Calculated properties

We ran PBE on Ba2SnTiO6 in P4/mmm (-3% biaxial strain in the (001) plane, other dimensions held) and found that its mean distance to the nearest neighbour is 2.154 Å, its shortest distance from Ba to its first shell of neighbours is 2.819 Å and its longest distance from Ba to its first shell of neighbours is 2.905 Å.